## Zn3InAlSe6 (R3)
PBEsol results
hole mass (harmonic mean over directions): 0.501 m_e
shear modulus (Hill average): 22.61 GPa
Young's modulus (Hill average): 57.76 GPa
elastic constant C11: 72.09 GPa
elastic constant C12: 30.70 GPa

## ScTaO4 (P21)
LAK results
remark: doubtful
hole mass (harmonic mean over directions): 3.171 m_e

## C4H9NO2Se (P-1), under 1.5 GPa
LDA results
remark: doubtful
hole mass (harmonic mean over directions): 2.165 m_e

## Cs2Au2HfSe4 (C222)
LMBJ results
hole mass (harmonic mean over directions): 0.749 m_e